First-principles data

LaCu7O12 [Im-3, cubic] | r2SCAN and PBEsol+U | static relative permittivity: 51.2
Cu2HgSnTe3Se [Cm], electrons | HSE06 + SOC | largest ratio of power factor to scattering time at 300 K with a thermopower of at least 100 μV/K in magnitude: 2.1 ×10¹⁰ W/(m K² s) | largest ratio of power factor to scattering time at 600 K with a thermopower of at least 100 μV/K in magnitude: 6.6 ×10¹⁰ W/(m K² s) | largest ratio of power factor to scattering time at 900 K with a thermopower of at least 100 μV/K in magnitude: 16 ×10¹⁰ W/(m K² s)
BaAl2Si3O4N4 [Cmc2_1, orthorhombic], electrons | r2SCAN + SOC | thermopower at 900 K for a doping level of 1e+18 cm⁻³: -571 μV/K | thermopower at 900 K for a doping level of 1e+19 cm⁻³: -374 μV/K | thermopower at 900 K for a doping level of 1e+20 cm⁻³: -188 μV/K | thermopower at 900 K for a doping level of 1e+21 cm⁻³: -58 μV/K
CaCuAs [P6_3/mmc, hexagonal] | HSE06 + SOC | undoped Seebeck coefficient at 300 K in the density-of-states scattering model: 753 μV/K | undoped Seebeck coefficient at 600 K in the density-of-states scattering model: 365 μV/K | undoped Seebeck coefficient at 900 K in the density-of-states scattering model: 250 μV/K
layered LiCoO2 [R-3m, rhombohedral] | r2SCAN+U | F_vib(50 K): 81 meV per atom | F_vib(100 K): 80 meV per atom | F_vib(200 K): 76 meV per atom | F_vib(298 K): 67 meV per atom | F_vib(600 K): 3 meV per atom | F_vib(1000 K): -134 meV per atom
CdSb2 [Pna21] | r2SCAN and r2SCAN+rVV10 (remark: signs depend on the cell's orientation) | ionic contribution to the electro-optic coefficient r42: 0.66 pm/V | ionic contribution to the electro-optic coefficient r13: -0.16 pm/V | ionic contribution to the electro-optic coefficient r51: -0.28 pm/V | ionic contribution to the electro-optic coefficient r33: -0.12 pm/V | ionic contribution to the electro-optic coefficient r23: -0.43 pm/V
LiBaBO3 [P21/c] | DFT-r2SCAN | Li root mean square displacement (1D RMSD) at 298 K: 0.114 Å | Ba root mean square displacement (1D RMSD) at 298 K: 0.086 Å | B root mean square displacement (1D RMSD) at 298 K: 0.084 Å | O root mean square displacement (1D RMSD) at 298 K: 0.104 Å
NiMnS4 [C2/m, monoclinic], absolute temperature 300 K | r2SCAN+rVV10 (remark: metallic, and in good metals electrons carry most of the heat; the lattice part leaves out scattering by electrons, so may be too high) | intragranular κ_lat along the a axis (grain size 100 nm): 6.5 W/(m K) | lattice thermal conductivity κL of an individual 100 nm crystallite along the b axis: 33 W/(m K) | c-axis κph within one 100 nm crystallite: 25 W/(m K)